First-principles data

## rhombohedral InCsCl2 [#166]
HSE06 results
computed band gap: 3.46 eV

## hexagonal CoLuSi [#186]
r²SCAN results
computed band gap: 0.00 eV

## monoclinic YLuCl6 [#5]
r²SCAN0 results
computed band gap: 7.39 eV

## ThZrCl8 [I-4]
DD-r²SCANH with spin-orbit coupling results
computed band gap: 4.88 eV

## ZnNi2TeO6 [R3]
r²SCAN results
computed band gap: 1.63 eV

## cubic Ba4LiB3N6 [#229]
HSE06 results
computed band gap: 3.25 eV

## monoclinic Ac2BiLiI6 [#8]
HSE06 results
computed band gap: 1.12 eV

## trigonal AgI [#150]
r²SCAN results
computed band gap: 1.58 eV
experiment: AgI (phase not stated): band gap = 2.82 eV